Simulation summary

r2SCAN meta-GGA gives FeOs$_3$Ta$_{12}$ (space group I4/mmm, no. 139) an energy of formation of -0.2 eV per atom.

PET-OMat-S (machine-learned potential) gives CoGa$_3$Ti$_4$ (space group P4/mmm, no. 123) an energy of formation of -0.4 eV per atom.

GGA-PBEsol predicts that C$_4$MoSi$_2$Ta (space group P3m1, no. 156) (10% unlike-species pairs, P3m1 ordering) has an energy of formation of 0.1 eV per atom.

optB86b-vdW gives Hf$_8$Ru$_3$Zn (space group P4/mmm, no. 123) (remark: doubtful: it includes the strain energy of another functional's geometry) an energy of formation of -0.4 eV per atom.